At the PBEsol level, the tungsten molybdenum oxide WMoO6 in P4cc (-2.25% biaxial strain in the (001) plane) (remark: doubtful) shows a hole effective mass (harmonic mean over directions) of 1.101 m0.

According to PBEsol, the rubidium tantalum niobium oxide Rb2TaNbO6 in Pm (on the lattice of K2TaNbO6) (remark: doubtful) has a hole effective mass (harmonic mean over directions) of 1.446 m0.